Si(100)-(2×1) slab fully H-capped at the dimers, one H per dimer atom, etch step (*Si)2(*SiH)SiH + HCl(g) → (*Si)2SiHCl + *SiH2 (HCl breaking the Si-Si dimer bond), simulation cell with a 1.18 nm² cross-section parallel to the surface by ωB97M-V//r2SCAN+rVV10 with a CCSD(T) cluster correction (remark: r2SCAN+rVV10 missed its lab check on barriers) -> activation barrier (from the adsorbed state) 1.58 eV, transition-state energy (relative to the separated reactants) 1.44 eV, reverse barrier 2.38 eV, overall barrier (largest rise from any state to a later one) 1.58 eV
amorphous Si3N4 with 4.3 NH2 and 4.3 NH per nm², etch step (*N)2(*NH)Si(NH2) + HF(g) → (*N)2(*NH)SiF + NH3(g) (HF replacing NH2, with a neighbouring group of the surface as the proton's relay), at the Si that starts bonded to N at 1.71, N at 1.71, N at 1.81 and N at 1.85 Å, whose 1.71 Å bond breaks, 1.16 nm² cell by HSE06-D3(BJ)//r2SCAN+rVV10 (remark: r2SCAN+rVV10 missed its lab check on barriers; its edge-sharing tetrahedra may be unusually reactive; one patch of a glass that a learned potential made; one site of one small amorphous model; other bonds change too; the surface is metastable, as it has a lower form) -> activation barrier (from an intermediate) 1.40 eV, transition-state energy (relative to the separated reactants) 0.46 eV, reverse barrier (from an intermediate) 1.77 eV
clean Si(001)-(2×1), reaction SiH4(g) → SiH3* + H* (dissociative adsorption; SiH3 goes to the Ge atom and H to the Si atom) at neighbouring atoms of two dimers in one row (bare Si and bare Ge), cell cross-section 2.36 nm² parallel to the surface by rev-vdW-DF2//r2SCAN+rVV10 (remark: r2SCAN+rVV10 missed its lab check on barriers; a state with two lone dangling bonds may have a lower, spin-polarized form) -> activation barrier (from the adsorbed state) 0.53 eV, transition-state energy (relative to the separated reactants) 0.16 eV, reverse barrier 1.51 eV, overall barrier (largest rise from any state to a later one) 0.53 eV
α-cristobalite SiO2(101) with 4.9 single silanols per nm², etch step (*O)3SiF + CF2(g) → (*O)2SiF-CF2-*O (CF2 inserting into the Si-O back bond), 1.63 nm² cell by HSE06-D3(BJ)//r2SCAN+rVV10 (remark: r2SCAN+rVV10 missed its lab check on barriers) -> activation barrier (from the adsorbed state) 0.82 eV, transition-state energy (relative to the separated reactants) 0.42 eV, reverse barrier 1.21 eV
InF3(01-12) slab, ligand transfer F* + GeCl4 → Cl* + GeFCl3, which hands Cl to a top In atom (originally bonded to 6 F), simulation cell with a 1.17 nm² cross-section parallel to the surface by r2SCAN+rVV10 (remark: this method missed its lab check on barriers) -> activation barrier (from the adsorbed state) 0.33 eV, transition-state energy (relative to the separated reactants) -0.26 eV, reverse barrier (from the adsorbed products) 0.34 eV, overall barrier (largest rise from any state to a later one, desorption included) 0.36 eV
bare Mo(110) surface, reaction C4H9S* → C4H8 + SH* at a full inhibitor layer of butanethiol (bound by BuSH → C4H9S* + ½ H2; 5.9 per nm²), cell footprint 1.54 nm² by r2SCAN+rVV10 (remark: this method missed its lab check on layers' densities and losses; a higher saddle may lie on the way) -> activation barrier 1.76 eV, largest barrier from a minimum on the path itself 1.97 eV
amorphous HfO2 with an unpassivated surface, etch step *HfF3 + HF(g) → *HfF3-F + H (on 1 O) (HF splitting its H-F bond; once the site has reacted with 3 HF), simulation cell with a 1.19 nm² cross-section parallel to the surface by rev-vdW-DF2//r2SCAN+rVV10 (remark: not checked against measurements; a higher saddle may lie on the way; a lower path may exist; one patch of a glass that a learned potential made) -> activation barrier (from the adsorbed state) 1.27 eV, transition-state energy (relative to the separated reactants) 0.22 eV
amorphous Al2O3 surface model with OH at 7.2 nm⁻² and a bound Mo(C6H6) species produced from Mo(C6H6)2 with loss of C6H6, reaction Mo(C6H6)* + H2 → Mo(H2)* + C6H6 (with the co-reactant's H-H bond parted), cell footprint 1.11 nm² by HSE06-D3(BJ)//r2SCAN+rVV10 (remark: not checked against measurements; a higher saddle may lie on the way; a lower path may exist; a spin crossing wasn't calculated; one patch of a glass that a learned potential made; the precursor's own reaction is doubtful; the products lie above the transition state; the slab has a lower form) -> activation barrier (from the adsorbed state) 0.79 eV, transition-state energy (relative to the separated reactants) 0.39 eV
hydroxylated monoclinic ZrO2(001) with 7.5 bridging OH/nm², reaction O-H* + AlMe2(OiPr) → O-AlMe(OiPr)* + CH4 (first ligand exchange), cell cross-section 1.07 nm² parallel to the surface by RPBE//r2SCAN+rVV10 (remark: r2SCAN+rVV10 missed its lab check on barriers) -> activation barrier (from the adsorbed state) 0.60 eV, transition-state energy (relative to the separated reactants) -0.04 eV, reverse barrier (from the adsorbed products) 1.31 eV
H-terminated Ge(110) except at the reaction site, reaction Al(CH3)3(g) → Al(CH3)2* + CH3* (dissociative adsorption) at two bonded surface atoms (bare Ge and bare Ge), cell cross-section 1.36 nm² parallel to the surface by HSE06-D3(BJ)//r2SCAN+rVV10 with a ωB97M-V cluster correction (remark: r2SCAN+rVV10 missed its lab check on barriers; the saddle may be that of another motion) -> activation barrier (from the adsorbed state) 0.05 eV, transition-state energy (relative to the separated reactants) -0.72 eV, reverse barrier 1.29 eV, overall barrier (largest rise from any state to a later one) 0.05 eV
clean TiN(100), reaction OctSH → C8H17S* + H* (by S-H scission, with the H going to the surface's N; OctSH = 1-octanethiol), cell footprint 1.78 nm² by r2SCAN+rVV10 (remark: this method missed its lab check on barriers) -> activation barrier (from the adsorbed state) 0.28 eV, transition-state energy (relative to the separated reactants) -1.23 eV
Ir(111) with 1.0 F per nm² on its terrace, etch step *IrF2 + *F → IrF3(g) (the Ir is an adatom, and takes F from the terrace), 1.02 nm² cell by rev-vdW-DF2//r2SCAN+rVV10 (remark: not checked against measurements; a higher saddle may lie on the way; the saddle may be that of another motion) -> activation barrier 0.15 eV, reverse barrier (from the adsorbed products) 0.46 eV
otherwise clean GaN(11-20), reaction H2O(g) + CH3* → OH* + CH4(g) (exchange with a surface group; the molecule's H atom bonds to the surface group's C atom, and the rest of the molecule stays on the surface) at a surface Ga atom, H on an adjacent N atom, 1.14 nm² surface cell by RPBE//r2SCAN+rVV10 (remark: not checked against measurements; the saddle covers only part of the step) -> activation barrier (from the adsorbed state) 1.35 eV, transition-state energy (relative to the separated reactants) 0.48 eV, overall barrier (largest rise from any state to a later one, desorption included) 1.35 eV
CaMgSi2O6 with an amorphous structure, reaction Si-O + H2O → Si-OH + H-O of one molecule with one Si-O bond, for a representative 1.59 Å bond between the Si under attack (bound to 4 O) and the leaving-group O (bound to 1 Si and 2 Ca, at 129° and 130° to the bond) by PBE0-D3(BJ) on r2SCAN+rVV10 geometries (remark: barely checked against measurements; a learned potential made the glass; other bonds change too; probably about 0.2 eV too low, to judge by coupled cluster on molecules; the search is unsure in glasses with a metal; the highest of 2 saddles; includes the molecule's move from another atom, where it may react more easily; the attacked bond doesn't fully break; a higher saddle may lie on the way) -> activation barrier (from the molecule's lowest state beside the bond) 1.88 eV
otherwise H-covered 4H-SiC(11-20), reaction CH3* → CH2* + H* (decomposition of an adsorbed fragment; the group's H moves to a surface C atom that is bonded to its site) at two bonded surface atoms (Si-CH3 and bare C), cell cross-section 1.07 nm² parallel to the surface by ωB97M-V//r2SCAN+rVV10 (remark: r2SCAN+rVV10 missed its lab check on barriers) -> activation barrier 2.02 eV, reverse barrier 2.05 eV